* LiPt2Zn (Fm-3m): DFT (PBEsol) phonon-limited resistivity along the most conductive direction at 300 K, including spin-orbit coupling 4.72 uOhm cm, electrical resistivity anisotropy ratio (max/min) including spin-orbit coupling 1, Ziman resistivity ρe-ph at T = 77 K with spin-orbit coupling (SOC) 0.92 uOhm cm, relative temperature coefficient of the electron-phonon resistivity, d(ln ρ)/dT, at 300 K with spin-orbit coupling (SOC) 0.36 % per K, Drude electron collision time at 300 K with spin-orbit effects included 25.4 fs, plasma frequency (PBEsol+SOC) 6.39 eV
* NiPtInSb (P3m1): DFT (PBEsol) phonon-limited resistivity along the most conductive direction at 300 K, including spin-orbit coupling 6.71 uOhm cm, electrical resistivity anisotropy ratio (max/min) including spin-orbit coupling 3.26, Ziman resistivity ρe-ph at T = 77 K with spin-orbit coupling (SOC) 1.63 uOhm cm, relative temperature coefficient of the electron-phonon resistivity, d(ln ρ)/dT, at 300 K with spin-orbit coupling (SOC) 0.351 % per K, Drude electron collision time at 300 K with spin-orbit effects included 14.6 fs, plasma frequency (PBEsol+SOC) 6.20 eV